According to r2SCAN, tetragonal Ca1 La2 S4 (space group #122) (remark: signs depend on the cell's orientation) has a piezoelectric stress coefficient (e14) of -0.34 C/m² and a piezoelectric stress coefficient (e36) of -0.43 C/m². At the r2SCAN+rVV10 level, Ag2ReCl6 (space group R-3) shows an energy above hull of 0.0 meV/atom, a cohesive energy of 3.30 eV/atom, a density of 5.04 g/cm³ and a formation energy with spin-orbit coupling of -0.818 eV/atom. At the HSE06 level, Y 3d5/2 core-level photoemission in orthorhombic O7 Ru1 Y3 (space group #20) shows a binding energy from the valence band top of 153.20 eV. At the HSE06 level, PrAuSn (space group P63mc) shows a undoped carriers of each sign (300 K) of 1.7e+20 per cm³, a undoped carriers of each sign (600 K) of 2.1e+20 per cm³ and a undoped carriers of each sign (900 K) of 2.5e+20 per cm³. At the r2SCAN+U level, brownmillerite (Ca$_{2}$FeAlO$_{5}$) (temperature: 300 K) shows a frequency below which heat is carried (50%) of 82 cm-1 and a frequency below which heat is carried (90%) of 467 cm-1. According to r2SCAN + spin-orbit coupling, chalcopyrite CdGeP$_{2}$ (space group #122) has a undoped conductivity over relaxation time (900 K) of 0.0019 ×10¹⁸ per Ω m s. According to r2SCAN, BiInO3 (space group Pnma) has a mean linear thermal expansion (100 K) of 3.8 ppm/K, a mean linear thermal expansion (200 K) of 6.5 ppm/K, a mean linear thermal expansion (300 K) of 7.7 ppm/K, a mean linear thermal expansion (400 K) of 8.3 ppm/K, a mean linear thermal expansion (500 K) of 8.6 ppm/K and a mean linear thermal expansion (700 K) of 8.9 ppm/K. According to r2SCAN, orthorhombic Ca4 N2 S1 (space group #63) (temperature: 600 K) has a frequency below which heat is carried (50%) of 84 cm-1 and a frequency below which heat is carried (90%) of 239 cm-1. At the r2SCAN level, Mg3Ir (space group P63cm) shows a plasma energy (a) of 4.5 eV and a plasma energy (c) of 4.4 eV. According to r2SCAN, Rb3GaO3 (space group C2/m) has a strongest infrared line of 590 cm-1, a strongest infrared line's intensity of 476 km/mol, a total infrared intensity of 2486 km/mol and a highest polar longitudinal frequency of 644 cm-1. At the HSE06 level, Pb 4f7/2 core-level photoemission in tetragonal PbTiO$_{3}$ (space group #99) shows a binding energy from the valence band top of 135.08 eV. At the HSE06 + spin-orbit coupling level, holes in BaSi2O5 (space group C2/c) (remark: The holes are so heavy that they may hop rather than move in bands, which the calculation assumes) shows a Seebeck coefficient at 600 K (doping 1e+18 per cm³) of 764 μV/K, a Seebeck coefficient at 600 K (doping 1e+19 per cm³) of 566 μV/K, a Seebeck coefficient at 600 K (doping 1e+20 per cm³) of 368 μV/K and a Seebeck coefficient at 600 K (doping 1e+21 per cm³) of 181 μV/K.